Simulation summary

[DFT-r2SCAN] trigonal CaPbMg4S6O24 (space group P-3) (remark: doubtful): average electron effective mass = 3.91 m_0
[DFT-PBE] orthorhombic Pb2TiSnO6 (space group Pmm2): unit-cell parameter a = 4.034 Å, lattice constant b = 8.003 Å, unit-cell parameter c = 4.277 Å
[PW91] zinc-blende GaSb (space group F-43m), (110) surface, 4.4 Å film (remark: doubtful: it includes the strain energy of another functional's geometry): γ_surf = 0.4 J m⁻²
[HSEsol] monoclinic BiSb (bismuth antimonide) (space group P21/m), (0 1 0) facet, thickness t = 11.2 Å: electron affinity = 4.4 eV
[DFT-PBE] matlockite-type BaFI(1 0 0) (space group P4/nmm), thickness t = 13.8 Å: ionization energy = 5.0 eV
[DFT-PBE] monoclinic zinc tungstate(0 0 1), thickness t = 5.0 Å: average nearest-neighbor distance ⟨dNN⟩ = 1.817 Å, geometric slab thickness excluding atomic radii = 4.269 Å, minimum distance between any two atoms = 1.797 Å
[DFT-r2SCAN] tetragonal ordered Mg0.5Zn0.5O (space group P-4m2): theoretical maximum gap around the Fermi energy = 2.516 eV, theoretical E_LUMO − E_HOMO = 2.516 eV [experimental value: Mg0.5Zn0.5O (alloy): band gap 4.5 eV (film, metastable solid solution)]
[DFT (LDA)] orthorhombic W3MoSe6Te2 (space group Pmm2), iodine replacing tellurium (I(Te)), 1 in every 4 substituted (remark: doubtful: it includes the strain energy of another functional's geometry): substitutional energy = 0.6 eV
[DFT-r2SCAN] FeCoNi2 (space group Pmmm), (110) surface, 6.0 Å film: magnetic moment per atom = 1.6 μ_B/atom
[AM05] tetragonal YScInN3 (space group I4mm), neutral vacant scandium site (Vac(Sc)), 30 atoms per supercell, pure elements as reference (remark: doubtful: it includes the strain energy of another functional's geometry): formation enthalpy = 8.7 eV
[DFT-PBEsol] GeSb2Te4 (space group R-3m), (10-11) surface, 7.3 Å film: average nearest-neighbor distance ⟨dNN⟩ = 2.822 Å, geometric slab thickness excluding atomic radii = 7.394 Å, minimum distance between any two atoms = 2.715 Å
[DFT-r2SCAN] hexagonal Mg3SeTe2 (space group P63mc), gallium replacing magnesium (Ga(Mg)) (next to 1 Se and 3 Te), 1 in every 18 substituted (remark: doubtful): total magnetization of the cell = 0.334 μ_B, maximum spin magnetic moment on a single atom = 0.086 μ_B
[DFT-PBE] trigonal SnGe2SeTe2 (space group P3m1): average electron effective mass = 0.29 m_0
[HSE06+D4] LuInAsCl, neutral In-on-Lu antisite in a sheet, 36-atom cell: ionization energy = 5.3 eV
[DFT-PBE] AgAu, thin film exposing the (101) face, around 10 Å thick, {111} surface in the parent cubic setting, substitutional Fe on the outermost Ag sites: magnetic moment per atom = 0.8 μ_B/atom
[DFT-r2SCAN] Ca2ZrTiO6 (space group Fm-3m): highest Γ-point phonon frequency of the simulation cell = 898.5 cm^-1